Computed values

We ran B2GP-PLYP-D3(BJ)//ωB97X-D3(BJ) on the gas-phase dissociative electron attachment e⁻ + Al(EtCp)Me2 → Al(EtCp)Me⁻ (rearranged) + CH3 (remark: not checked against measurements) and found that its thermodynamic threshold (T = 0 K) is 2.17 eV.
When the gas-phase ion-pair dissociation e⁻ + SiHCl3 → SiCl3⁺ + H⁻ + e⁻ is calculated with PBE0-D3(BJ)//ωB97X-D3(BJ) (remark: not checked against measurements), the thermodynamic threshold (T = 0 K) is 11.05 eV.
When the gas-phase dissociative ionization e⁻ + MoCl5(NHtBu) → MoCl5 + NHtBu⁺ (rearranged) + 2 e⁻ is calculated with ωB97M-V//ωB97X-D3(BJ) (remark: not checked against measurements; the neutral has a lower form), the thermodynamic threshold (T = 0 K) is 6.10 eV.
When the CoCl2 + F⁻ channel of DEA to gaseous CoFCl2 is calculated with ωB97M-V//ωB97X-D3(BJ) (remark: not checked against measurements), the thermodynamic threshold (T = 0 K) is -0.70 eV.
We ran B2GP-PLYP-D3(BJ)//ωB97X-D3(BJ) on the gas-phase ion-pair formation e⁻ + Rh(MeCp)(C4H6) → Rh(C4H6)⁺ + MeCp⁻ + e⁻ (ligand: butadiene) (remark: not checked against measurements) and found that its thermodynamic threshold (T = 0 K) is 9.18 eV.
We ran ωB97M-V//ωB97X-D3(BJ) on the gas-phase dissociative ionization e⁻ + Ir(EtCp)(C2H4)2 → Ir(C2H4)2⁺ + EtCp + 2 e⁻ (remark: not checked against measurements; a ground state's spin is unsure) and found that its thermodynamic threshold (T = 0 K) is 11.37 eV.
We ran CCSD(T)//ωB97X-D3(BJ) on the gas-phase dissociative ionization e⁻ + NbO(OMe) → Nb(OMe) + O⁺ + 2 e⁻ (remark: not checked against measurements; a large triples correction) and found that its thermodynamic threshold (T = 0 K) is 21.16 eV.
When dissociative electron ionisation of an isolated SiH(NiPr2) molecule into Si(NiPr2)⁺, atomic hydrogen and 2 outgoing electrons is calculated with B2GP-PLYP-D3(BJ)//ωB97X-D3(BJ) (remark: not checked against measurements), the thermodynamic threshold (T = 0 K) is 8.95 eV.
We ran CCSD(T)//ωB97X-D3(BJ) on the gas-phase dissociative electron attachment e⁻ + AsOF2 → AsF2⁻ + O (remark: not checked against measurements) and found that its thermodynamic threshold (T = 0 K) is 2.25 eV.
We ran CCSD(T)//ωB97X-D3(BJ) on the ionizing electron–HNO3 collision in the gas phase that yields the NO2 cation, a neutral OH fragment and 2 free electrons (parent molecule: nitric acid) and found that its thermodynamic threshold (T = 0 K) is 11.56 eV.
When the gas-phase ion-pair dissociation e⁻ + GeBrI2 → GeBrI⁺ + I⁻ + e⁻ is calculated with B2GP-PLYP-D3(BJ)//ωB97X-D3(BJ) (remark: not checked against measurements), the thermodynamic threshold (T = 0 K) is 7.30 eV.
We ran PBE0-D3(BJ)//ωB97X-D3(BJ) on the gas-phase ion-pair formation e⁻ + MoO2Cl2(py) → MoOCl2(py)⁺ + O⁻ + e⁻ (py: pyridine) (remark: not checked against measurements) and found that its thermodynamic threshold (T = 0 K) is 10.92 eV.
We ran CCSD(T)//ωB97X-D3(BJ) on the Ti(NH3) + F⁻ channel of DEA to gaseous TiF(NH3) (remark: not checked against measurements; a ground state's spin is unsure) and found that its thermodynamic threshold (T = 0 K) is 2.67 eV.
We ran B2GP-PLYP-D3(BJ)//ωB97X-D3(BJ) on the SnBr + Cl⁻ channel of DEA to gaseous SnClBr (remark: not checked against measurements) and found that its thermodynamic threshold (T = 0 K) is 0.36 eV.
We ran CCSD(T)//ωB97X-D3(BJ) on the gas-phase dissociative electron attachment e⁻ + TiH3(SH) → TiH2(SH) + H⁻ (remark: not checked against measurements) and found that its thermodynamic threshold (T = 0 K) is 1.69 eV.
When the ReOF3 + O⁻ channel of DEA to gaseous ReO2F3 is calculated with r2SCAN-D4//ωB97X-D3(BJ) (remark: not checked against measurements), the thermodynamic threshold (T = 0 K) is 4.67 eV.
When the gas-phase dissociative ionization e⁻ + HfCl(NMe2)2 → HfCl(NMe2) + NMe2⁺ + 2 e⁻ is calculated with PBE0-D3(BJ)//ωB97X-D3(BJ) (remark: not checked against measurements; the spin-orbit correction may lower a closed shell slightly too much; a ground state's spin is unsure; the ion is taken intact, though it has a lower isomer), the thermodynamic threshold (T = 0 K) is 12.64 eV.
When the gas-phase dissociative ionization e⁻ + SiMe(NEt2) → SiMe + NEt2⁺ (rearranged) + 2 e⁻ is calculated with r2SCAN-D4//ωB97X-D3(BJ) (remark: not checked against measurements), the thermodynamic threshold (T = 0 K) is 8.98 eV.
When the gas-phase dissociative ionization e⁻ + ReO2Me → ReO2 + CH3⁺ + 2 e⁻ is calculated with ωB97M-V//ωB97X-D3(BJ) (remark: not checked against measurements), the thermodynamic threshold (T = 0 K) is 13.20 eV.
We ran ωB97M-V//ωB97X-D3(BJ) on the POCl + O⁻ channel of DEA to gaseous PO2Cl (remark: not checked against measurements) and found that its thermodynamic threshold (T = 0 K) is 3.31 eV.
When the gas-phase electron-impact dissociative ionization GaH2Br + e⁻ → H⁺ + GaHBr + 2e⁻ is calculated with ωB97M-V//ωB97X-D3(BJ) (remark: not checked against measurements), the thermodynamic threshold (T = 0 K) is 16.73 eV.
We ran r2SCAN-D4//ωB97X-D3(BJ) on the gas-phase dissociative ionization e⁻ + SiMe2(NH2)2 → SiMe2(NH2)⁺ + NH2 + 2 e⁻ (remark: not checked against measurements) and found that its thermodynamic threshold (T = 0 K) is 10.15 eV.
When the gas-phase dissociative electron attachment e⁻ + Te(SiMe3)F → Te(SiMe3)⁻ + F is calculated with B2GP-PLYP-D3(BJ)//ωB97X-D3(BJ) (remark: not checked against measurements), the thermodynamic threshold (T = 0 K) is 1.23 eV.
When the gas-phase ion-pair formation e⁻ + SiMeCl → SiMe⁺ + Cl⁻ + e⁻ is calculated with CCSD(T)//ωB97X-D3(BJ) (remark: not checked against measurements), the thermodynamic threshold (T = 0 K) is 7.99 eV.